| Formula | Space group | System | Theory | Remark | Intrinsic resistivity at 300 K [micro-ohm cm] | observed |
|---|---|---|---|---|---|---|
| ordered Zr0.25Ti0.75C | Pm-3m, cubic | - | r2SCAN | - | 20.2 | - |
| GaInZrHf | P4mm, tetragonal | - | PBEsol | - | 21.3 | - |
| Ti2NbB2 | P4/mbm | on the lattice of Ti2VB2 | r2SCAN | - | 27.8 | - |
| Zr6CN5 | P-3m1, trigonal | - | r2SCAN | - | 18.1 | - |
| CuLaCa2 | P4mm, tetragonal | - | PBEsol | - | 115.5 | - |
| CuPdYLa | Amm2, orthorhombic | - | PBEsol | - | 39.1 | - |
| PdRh | R-3m, rhombohedral | - | PBEsol | - | 8.4 | - |
| AuNbTa | P4/nmm, tetragonal | - | r2SCAN | - | 22.9 | - |
| NiRuMo2 | P4/mmm, tetragonal | - | PBEsol | - | 12.9 | - |
| LaSi2 | P63mc, hexagonal | - | r2SCAN | - | 30.0 | LaSi2 (I41/amd): resistivity = 236 μΩ cm (293 K) |
| Sn2AuNi3 | P-3m1, trigonal | - | PBEsol | - | 13.7 | - |
| W2NbC2Si | Cm | - | PBEsol | doubtful | 113.8 | - |
| RuW2Ta3 | P4/mmm, tetragonal | - | PBEsol | - | 10.9 | - |
| Sn2Ag | I4/mcm, tetragonal | - | PBEsol | - | 18.5 | - |
| TaZrSi2 | Pmc21, orthorhombic | - | PBEsol | - | 30.4 | - |
| Hf5Sc | P-62m, hexagonal | - | PBEsol | - | 37.6 | - |
| Ga3PdSr2 | P-6m2, hexagonal | - | PBEsol | - | 30.2 | - |
| Al2GaZnMg | I4mm, tetragonal | - | r2SCAN | - | 9.2 | - |
| PtGe2 | Fm-3m, cubic | - | r2SCAN | doubtful: two programs disagree under PBEsol | 20.8 | PtGe2 (Pnnm): resistivity = 28.2 μΩ cm |
| CuPd2 | P63/mmc, hexagonal | - | PBEsol | - | 6.1 | - |
| Ni6NbSi | P-6m2, hexagonal | - | r2SCAN | - | 18.6 | - |
| W2C | Pnnm, orthorhombic | - | PBEsol | - | 19.3 | W2C (β): resistivity = 81 μΩ cm (293 K) |
| Ag | Fm-3m, cubic | ε = +2% along [110], all other strain components zero | PBEsol | - | 1.8 | unstrained Ag (Fm-3m): resistivity = 1.62 μΩ cm (300 K, conductivity) |
| Ta4ON | I-4m2, tetragonal | - | PBEsol | - | 22.4 | - |